DFT results

- α-OsP4, Ru on the Os site, site fraction 1/6: DFT (LDA) (remark: doubtful: it includes the strain energy of another functional's geometry) substitution energy -0.4 eV
- 4Hb-TaS2, Pt on the Ta site (site 1 of 2), site fraction 1/12: MACE-MPA-0 (machine-learned potential) (remark: doubtful: it includes the strain energy of another functional's geometry) substitution energy 2.9 eV
- Cu2GeS2Se (#44), Mg on the Cu site, site fraction 1/10: MACE-MPA-0 (machine-learned potential) substitution energy -1.7 eV
- ordered Sr0.5Ca1.5Zn (#99), Cu on the Zn site (next to 4 Ca and 4 Sr), site fraction 1/8: PET-OMat-S (machine-learned potential) substitution energy 0.5 eV
- Hf2TaNb3N6 (P3m1), Zr substituting for Hf (site 1 of 2), 1 in 8: BEEF-vdW (remark: doubtful: it includes the strain energy of another functional's geometry) substitution energy 0.0 eV
- Ca3AlO (#221), Na on the Ca site, site fraction 1/24: SOGGA (remark: doubtful) substitution energy 1.2 eV
- L12 Ni3Ge (#221), Ga on the Ge site, site fraction 1/8: DFT-HSE06 (remark: doubtful: it includes the strain energy of another functional's geometry) substitution energy 0.1 eV
- BeHfSi (#194), Sn on the Si site, site fraction 1/24: SOGGA substitution energy 1.9 eV
- Cu2InBi2Se2O4 (#139), Sn on the In site, site fraction 1/4: r2SCAN+rVV10 (remark: doubtful: the cell's symmetry or starting geometry may have kept it from a lower structure) substitution energy 0.4 eV
- PtNi3O6 (#146), Au on the Ni site (site 3 of 3), site fraction 1/12: DFT-HSE06 substitution energy 3.7 eV
- KBa3Nb4O12 (#123), N on the O site (site 3 of 3), site fraction 1/24: WC (remark: doubtful: it includes the strain energy of another functional's geometry) substitution energy 2.7 eV
- Zr4CN3 (P-1), Cl substituting for C, 1 in 4: DFT-PBEsol substitution energy 1.6 eV